{"compound": "Ca1 F6 Ge1", "space_group": "#148", "method": "r2SCAN", "bulk-to-shear modulus ratio": 0.67, "longitudinal sound velocity [km/s]": 3.31, "transverse wave speed c_T [km/s]": 2.34, "Debye sound velocity v_D [km/s]": 2.54, "Debye temp. [K]": 311, "minimum lattice thermal conductivity κ_min [W/mK]": 0.75}
{"compound": "B1 Pt8 Y2", "space_group": "#38", "method": "r2SCAN", "remark": "metallic, and in good metals electrons carry most of the heat", "bulk-to-shear modulus ratio": 3.01, "longitudinal sound velocity [km/s]": 4.16, "transverse wave speed c_T [km/s]": 1.99, "Debye sound velocity v_D [km/s]": 2.24, "Debye temp. [K]": 259, "minimum lattice thermal conductivity κ_min [W/mK]": 0.68}
{"compound": "Cu1 In1 Pt6", "space_group": "#123", "method": "r2SCAN", "remark": "metallic, and in good metals electrons carry most of the heat", "bulk-to-shear modulus ratio": 3.89, "longitudinal sound velocity [km/s]": 4.11, "transverse wave speed c_T [km/s]": 1.80, "Debye sound velocity v_D [km/s]": 2.03, "Debye temp. [K]": 244, "minimum lattice thermal conductivity κ_min [W/mK]": 0.70}
{"compound": "CrPd9Au2", "space_group": "P4/mmm", "method": "r2SCAN", "remark": "metallic, and in good metals electrons carry most of the heat", "bulk-to-shear modulus ratio": 3.58, "longitudinal sound velocity [km/s]": 4.33, "transverse wave speed c_T [km/s]": 1.96, "Debye sound velocity v_D [km/s]": 2.21, "Debye temp. [K]": 265, "minimum lattice thermal conductivity κ_min [W/mK]": 0.75}
{"compound": "Al8 Ca3 Sc1", "space_group": "#160", "method": "r2SCAN", "remark": "metallic, and in good metals electrons carry most of the heat", "bulk-to-shear modulus ratio": 1.33, "longitudinal sound velocity [km/s]": 7.25, "transverse wave speed c_T [km/s]": 4.44, "Debye sound velocity v_D [km/s]": 4.90, "Debye temp. [K]": 535, "minimum lattice thermal conductivity κ_min [W/mK]": 1.2}
{"compound": "Ag3 Sr2 Zn2", "space_group": "#12", "method": "r2SCAN", "remark": "metallic, and in good metals electrons carry most of the heat", "bulk-to-shear modulus ratio": 2.34, "longitudinal sound velocity [km/s]": 3.38, "transverse wave speed c_T [km/s]": 1.76, "Debye sound velocity v_D [km/s]": 1.97, "Debye temp. [K]": 204, "minimum lattice thermal conductivity κ_min [W/mK]": 0.47}
{"compound": "Ag1 Sb4 Se7", "space_group": "#164", "method": "r2SCAN+rVV10", "remark": "metallic, and in good metals electrons carry most of the heat", "bulk-to-shear modulus ratio": 2.14, "longitudinal sound velocity [km/s]": 3.19, "transverse wave speed c_T [km/s]": 1.71, "Debye sound velocity v_D [km/s]": 1.91, "Debye temp. [K]": 193, "minimum lattice thermal conductivity κ_min [W/mK]": 0.42}
{"compound": "Mg2 Pd4 Sc1 Y1", "space_group": "#166", "method": "r2SCAN", "remark": "metallic, and in good metals electrons carry most of the heat", "bulk-to-shear modulus ratio": 3.38, "longitudinal sound velocity [km/s]": 4.45, "transverse wave speed c_T [km/s]": 2.05, "Debye sound velocity v_D [km/s]": 2.31, "Debye temp. [K]": 263, "minimum lattice thermal conductivity κ_min [W/mK]": 0.69}
{"compound": "Al3 Nb12 Pd1", "space_group": "#47", "method": "r2SCAN", "remark": "metallic, and in good metals electrons carry most of the heat", "bulk-to-shear modulus ratio": 2.69, "longitudinal sound velocity [km/s]": 5.79, "transverse wave speed c_T [km/s]": 2.88, "Debye sound velocity v_D [km/s]": 3.24, "Debye temp. [K]": 372, "minimum lattice thermal conductivity κ_min [W/mK]": 0.96}
{"compound": "S1 Sc3", "space_group": "#63", "method": "r2SCAN", "remark": "metallic, and in good metals electrons carry most of the heat", "bulk-to-shear modulus ratio": 1.49, "longitudinal sound velocity [km/s]": 6.38, "transverse wave speed c_T [km/s]": 3.80, "Debye sound velocity v_D [km/s]": 4.20, "Debye temp. [K]": 461, "minimum lattice thermal conductivity κ_min [W/mK]": 1.1}
{"compound": "Al3 Ni1 Zr2", "space_group": "#194", "method": "r2SCAN", "remark": "metallic, and in good metals electrons carry most of the heat", "bulk-to-shear modulus ratio": 1.45, "longitudinal sound velocity [km/s]": 6.80, "transverse wave speed c_T [km/s]": 4.08, "Debye sound velocity v_D [km/s]": 4.51, "Debye temp. [K]": 527, "minimum lattice thermal conductivity κ_min [W/mK]": 1.3}
{"compound": "Y3AlO", "space_group": "Cmcm", "method": "r2SCAN", "remark": "metallic, and in good metals electrons carry most of the heat", "bulk-to-shear modulus ratio": 1.47, "longitudinal sound velocity [km/s]": 5.69, "transverse wave speed c_T [km/s]": 3.40, "Debye sound velocity v_D [km/s]": 3.76, "Debye temp. [K]": 402, "minimum lattice thermal conductivity κ_min [W/mK]": 0.90}